Calculated properties

reaction of Si(NH2)(OH)2-NH2 (Si3N4 cluster model) with two HF in water to break the Si–N bond, 3 additional explicit water molecules, 1 M preassociated etchant, alternative associative pathway, not the lowest path found by ωB97M-V/SMD//B3LYP-D4 (remark: this method missed its lab check; ωB97M-V's Si-N barriers are far below those from measured etch rates) => Gibbs energy of activation at 25 °C taken as the largest increase from the reactants or any preceding minimum 47.1 kJ/mol
substitutional Ga on an Hf site near the amorphous HfO2/amorphous In3GaZn2O8 interface, z = 1.9 Å into a-HfO2 (z = 0 at interface 1), bonding neighbors: 8 O by HISS (remark: one site in one model; includes a wider rearrangement of the stack; involves a charge at which the stack's own anions bond to each other; not converged with the cell's size; the same calculation in HSE06 missed its lab check) => effective correlation energy U_eff at charge state 0 -1.32 eV
amorphous Ga-Zn oxide (Ga:Zn = 1:1), Ga atom (bonded to 4 O at 1.83 to 1.85 Å), defect-free, quenched sample 8 by r2SCAN with semicore states (remark: such values missed their lab check; a learned potential made the glass) => nuclear quadrupole coupling constant C_Q of ⁷¹Ga -9.4 MHz
hydroxylated monoclinic HfO2(001), with 7.6 bridging OH per nm², then modified (added HF: 0.9 per nm²), recoil ejection of HfF from the surface, outward-normal kick to HfF (6× Hf-O surface bonds, Hf at −1.90 Å relative to the highest atom), 1.06 nm² cell area, 0 K, one trajectory, 18.02 eV recoil, fragment comprising the kicked atoms and ligands that remained bound to them, less any that dissociated by r2SCAN molecular dynamics (remark: may be off, as the trajectory didn't conserve energy well) => normal kinetic energy of the departing fragment at 276.21 fs 2.39 eV
diffusion of F within the plane of the Σ3 (111)/[1-10] symmetric tilt GB of FCC Ir by GGA-PBEsol (remark: the same calculation in r2SCAN missed its lab check) => F–V pair migration energy along [1-10] (Ir sites) 2.50 eV, F–V pair migration energy along [11-2] (Ir sites) 2.50 eV, energy barrier for interstitial fluorine migration parallel to [1-10] 1.12 eV, energy barrier for interstitial fluorine migration parallel to [11-2] 1.12 eV
(Al, Mo)-codoped t-HfO2 (P42/nmc) with dopants on 12.5% and 6.25% of cation sites, respectively, σ = 0, single SQS configuration, Hf26Al4Mo2O64 by GGA-PBEsol (remark: not checked against measurements; the tetragonal cell is distorted, and is tetragonal only on average) => orientationally averaged ε∞ 5.16
SiO2(101) (α-cristobalite, single SiOH: 4.9 nm⁻²), O atom (in CoHO2; bonded to O and Co; accepting an H bond from O) of the adsorbed product of the step O-Co(C5H5)* + H2O2 → O-Co(OOH)* + CpH (earlier: CoCp2 binds at O-H and loses Cp as CpH), adsorbed at a surface density of 0.61 × 10¹⁴ per cm² by r2SCAN ΔSCF on r2SCAN+rVV10 geometries (remark: not checked against measurements; the product may have lower forms) => O 1s core-level shift (CLS) referenced to the O with H and O as bonded neighbors in isolated gas-phase H2O2 -3.09 eV, ΔEIS(O 1s) relative to O bonded to H and O in gaseous H2O2 -0.45 eV, final-state screening contribution to the O 1s XPS shift with respect to O bonded to H and O in gas-phase H2O2 -2.64 eV
MgO in Fm-3m, (v_Mg + Al_Mg) complex, charge +1, spin 1, about C2v symmetry, nucleus: O with 5 Mg at 2.14 to 2.23 Å, with the most spin, mean of 2 alike by r2SCAN on HSE06 geometries => ¹⁷O nuclear quadrupole coupling e²Qq/h -11.5 MHz, net unpaired spin inside the atomic Voronoi polyhedron 0.633 electrons
otherwise H-covered Si(110), band of the bend of SiH bonded to three Si (4 modes per cell) at the reacting site before the step Si2H5* → SiH* + SiH4(g) (at two bonded surface atoms (Si-Si2H5 and Si-H)), 1.3 nm² cell by r2SCAN+rVV10 (remark: not checked against measurements) => infrared intensity I⊥ (per cell, field perpendicular to the surface plane) 2.8 km/mol
amorphous Ga2O3, O atom (bonded to 3 Ga at 1.83 to 1.98 Å), quenched, defect-free, sample ID 6 by LAK on r2SCAN geometries (remark: such values missed their lab check; a learned potential made the glass) => ¹⁷O quadrupolar coupling constant C_Q 5.47 MHz
wurtzite AlN, Sr_Al center, charge 0, spin 1/2, about Cs symmetry, nucleus: Sr with 5 N at 2.28 to 2.95 Å, part of the defect, 2.28 Å from the atom with the most spin by HSE => nuclear quadrupole coupling constant of ⁸⁷Sr 64.5 MHz, EFG asymmetry parameter η 0.30, net unpaired spin inside the atomic Voronoi polyhedron 0.054 electrons, p contribution to the site's PAW-sphere spin magnetisation 0.028 electrons, d-projected spin magnetization within the atom's PAW sphere 0.049 electrons, atomic f spin population ρf (PAW sphere) 0.005 electrons
non-crystalline In–Ga–Zn oxide with [In]:[Ga]:[Zn] = 1:1:2, O atom (neighbours Ga at 1.83 Å (which has 4 O), Zn at 2.07 Å (4 O), In at 2.16 Å (6 O), In at 2.29 Å (6 O)), sample 8, generated by quenching, no defect introduced, smeared by 1 eV, energy axis anchored to the peak position measured for ZnO by r2SCAN with a full core hole (remark: not checked against measurements; a learned potential made the glass) => oxygen K-edge photoabsorption cross section at peak 1 of 4 1.11 Mb, O K-edge XAS intensity at the top of peak 2 of 4 (as a cross section) 1.23 Mb, absolute height of the 3rd of 4 oxygen K-edge absorption peaks 0.57 Mb, absolute height of the 4th of 4 oxygen K-edge XAS peaks 0.33 Mb
the gas-phase protolysis Hf(OH)2I2 + H2O → Hf(OH)3I + HI by PW6B95-D3(BJ)//ωB97X-D3(BJ) (remark: the same calculation in ωB97M-V missed its lab check on activation energies) => ΔH‡(298 K) relative to separated reactants on the singlet surface 23.4 kJ/mol
amorphous indium-zinc oxide (1:3 In:Zn), O atom (bonded to 3 In and 1 Zn at 2.03 to 2.27 Å), quenched, defect-free, sample ID 5 by r2SCAN with semicore states (remark: such values missed their lab check; a learned potential made the glass) => ¹⁷O quadrupolar coupling constant C_Q 1.63 MHz
Mo(110)-(2×1)-O (θ = 1/2, 3-fold hollow sites), O atom (in C4H10O3P; bonded to H and P; donating an H bond to O) of reacted BuPO3H2 (split into C4H10O3P (on Mo) and H (on O)), adsorbed at a surface density of 0.55 × 10¹⁴ per cm² by PBEsol ΔSCF on r2SCAN+rVV10 geometries (remark: its lab check passed, but had no case like this; other products may be lower) => O 1s binding energy (referenced to the Fermi level, calibrated to one measured line) 533.34 eV
gas-phase proton-transfer reaction RhCl(CO)2 + CH3CH2OH → Rh(CH3CH2O)(CO)2 + HCl by ωB97M-V//ωB97X-D3(BJ) (remark: this method missed its lab check on transition metals' reaction enthalpies) => ΔH of reaction at 298 K 51.8 kJ/mol, reaction free energy ΔG at 100 °C and 1 bar 64.8 kJ/mol, reaction free energy ΔG at 200 °C and 1 bar 68.4 kJ/mol, reaction free energy ΔG at 300 °C and 1 bar 71.9 kJ/mol, reaction free energy ΔG at 400 °C and 1 bar 75.3 kJ/mol